First-principles data

r²SCAN+rVV10 gives Pnma Ca2GeO4(010) on P42/nmc ZrO2(100) a work per unit area to separate the interface into two free surfaces of 1.65 J m-2, a shortest interatomic distance across the interface of 2.07 Å and an interfacial dipole energy of -0.643 eV.

r²SCAN+rVV10 gives Pm-3m CuAu3(110) on F-43m ZnSe(110) (remark: this method failed a lab check: work of separation) a work per unit area to separate the interface into two free surfaces of 1.18 J m-2.

r²SCAN+rVV10 predicts that ZrOS(110) with a Bi2S3(100) overlayer has a work per unit area to separate the interface into two free surfaces of 0.545 J m-2, a shortest interatomic distance across the interface of 2.64 Å and an interfacial dipole energy of -0.477 eV.

r²SCAN+rVV10 predicts that body-centered cubic W(100) with a LaS(100) overlayer, coincidence cell 2 has a work per unit area to separate the interface into two free surfaces of 2.22 J m-2, a shortest interatomic distance across the interface of 2.47 Å and a CPD of -2.42 eV.